Crystal, Case, Theory, Mean Al-N bond length [Å], Mean Al-C bond length [Å], Closest intermolecular N···H contact [Å], Intermolecular d_min(H···H) [Å], Closest intermolecular C···H contact [Å]
solid Al(C13H30N3S)(Me)2 (C13H30N3S has SMILES CC(C)(C)N=S(C)(=NC(C)(C)C)[N-]C(C)(C)C), "molecular crystal, space group P21/c, 8 formula units per primitive cell, an ordered model of a disordered crystal", rev-vdW-DF2, 1.930, 1.980, 2.39, 2.01, 2.75